PET-OMat-S (machine-learned potential) gives VW2 [P21/m, #11] a bulk modulus B_0 of 255 GPa.
PET-OMat-S (machine-learned potential) gives Cd3SbI3 [Pm, #6] a bulk modulus B_0 of 11 GPa.
r2SCAN gives Al3Ga2N5 [I-4m2, #119] a bulk modulus B_0 of 206 GPa.
SevenNet-l3i5 (machine-learned potential) predicts that Pd4In3Sn2Sb [P3m1] has a bulk modulus B_0 of 80 GPa.